Task: estimate the HSE06 on r2SCAN geometries result for an O atom (neighbours Ga at 1.83 Å (which has 4 O), Zn at 1.83 Å (3 O), Zn at 1.94 Å (4 O); 2.72 Å from the defect) at an O vacancy holding one H (charge -1; as H on metal; the missing O was bonded to 1 In, 1 Ga and 2 Zn; nearest metals Ga at 1.9 Å, Zn at 2.4 Å, Zn at 2.5 Å, In at 2.9 Å and Ga at 3.4 Å) in amorphous InGaZnO4 (cooled at 270 K/ps) (remark: such values missed their lab check; a learned potential made the glass; it may ionize in a larger cell; metals trap two of the electrons, and in HSE06 such forms are almost never as stable as charge +1).
Answer: ¹⁷O quadrupole coupling C_Q (eQV_zz/h) 4.51 MHz and EFG asymmetry parameter η 0.45